DFT results

MoF3 (space group P-62c) / DFT-r2SCAN / enthalpy of formation -2.51 eV per atom